First-principles data

We ran PBE+D3(BJ) on 3R-MoSe2 ((0001) in-plane biaxial strain of -2%) and found that its volume is 19 Å³ per atom.